First-principles data

crystal; space group; case; theory; result
ordered Nb0.5Ta0.5C; P4/mmm; fixed ZrTaC2 cell; PET-OMAD-S (machine-learned potential); "C44 101.9 GPa; Poisson's ratio ν_H in the Hill approximation 0.269; longitudinal sound velocity v_l (polycrystalline) 6.124 km s⁻¹; S-wave velocity of the polycrystalline material 3.445 km s⁻¹; elastic Debye temperature θ_D 502.6 K"
wurtzite GaAs; -; -; MACE-MPA-0 (machine-learned potential); C44 25.79 GPa
ordered In1.5Al0.5O3; R3; -; SevenNet-l3i5+D3(BJ) (machine-learned potential); "C44 70.53 GPa; Poisson's ratio ν_H in the Hill approximation 0.311; longitudinal sound velocity v_l (polycrystalline) 6.389 km s⁻¹; S-wave velocity of the polycrystalline material 3.349 km s⁻¹; elastic Debye temperature θ_D 490.7 K"
indium gallium aluminum arsenide InGaAlAs3; P3m1; -; PET-MAD-S 1.6 (machine-learned potential); "C44 30.76 GPa; Poisson's ratio ν_H in the Hill approximation 0.265; theoretical Vickers hardness (H_v, empirical model) 5.181 GPa; longitudinal sound velocity v_l (polycrystalline) 4.685 km s⁻¹; S-wave velocity of the polycrystalline material 2.648 km s⁻¹; elastic Debye temperature θ_D 301.2 K"
ordered AlP0.5As0.5; R3m; -; PET-OMat-S (machine-learned potential); C44 37.87 GPa
Li3CaMnAs3; R-3; -; PET-OMat-S (machine-learned potential); "C44 27.91 GPa; Poisson's ratio ν_H in the Hill approximation 0.285; longitudinal sound velocity v_l (polycrystalline) 4.402 km s⁻¹; S-wave velocity of the polycrystalline material 2.415 km s⁻¹; elastic Debye temperature θ_D 296.4 K"
Mg2Ge3O8; P6_3mc; -; SevenNet-l3i5 (machine-learned potential); "C44 49.86 GPa; Poisson's ratio ν_H in the Hill approximation 0.296; longitudinal sound velocity v_l (polycrystalline) 7.107 km s⁻¹; S-wave velocity of the polycrystalline material 3.826 km s⁻¹; elastic Debye temperature θ_D 577.3 K"
chromium iron cobalt phosphide CrFeCo2P2; P-62m; -; PET-OMat-S (machine-learned potential); C44 113.2 GPa
AlBNAs; R3m; -; PET-OMat-S (machine-learned potential); C44 67.62 GPa
SnSSe; R3m; -; PET-OMat-S (machine-learned potential); C44 22.00 GPa
ordered Ge0.7Si0.3; R3m; -; Tersoff (force field); "C44 52.25 GPa; Poisson's ratio ν_H in the Hill approximation 0.218; theoretical Vickers hardness (H_v, empirical model) 8.605 GPa; longitudinal sound velocity v_l (polycrystalline) 5.914 km s⁻¹; S-wave velocity of the polycrystalline material 3.553 km s⁻¹; elastic Debye temperature θ_D 418.8 K"
LiMg2 intermetallic; P-3m1; -; PET-OMat-S (machine-learned potential); C44 13.95 GPa
niobium tungsten silicide Nb3W2Si3; P6_3/mcm; -; MACE-MPA-0 (machine-learned potential); C44 57.82 GPa
titanium nitride Ti2N; R-3m; -; PET-MAD-S 1.6 (machine-learned potential); "C44 31.20 GPa; Poisson's ratio ν_H in the Hill approximation 0.327; longitudinal sound velocity v_l (polycrystalline) 7.218 km s⁻¹; S-wave velocity of the polycrystalline material 3.662 km s⁻¹; elastic Debye temperature θ_D 527.2 K"
Hg2MgSeTe2; P3m1; fixed MgCd2SeTe2 cell; PET-MAD-S 1.6 (machine-learned potential); "C44 10.65 GPa; Poisson's ratio ν_H in the Hill approximation 0.368; longitudinal sound velocity v_l (polycrystalline) 2.999 km s⁻¹; S-wave velocity of the polycrystalline material 1.370 km s⁻¹; elastic Debye temperature θ_D 144.2 K"
HgZnSeTe; R3m; -; Stillinger-Weber (force field); "C44 20.04 GPa; Poisson's ratio ν_H in the Hill approximation 0.345; longitudinal sound velocity v_l (polycrystalline) 3.380 km s⁻¹; S-wave velocity of the polycrystalline material 1.643 km s⁻¹; elastic Debye temperature θ_D 181.7 K"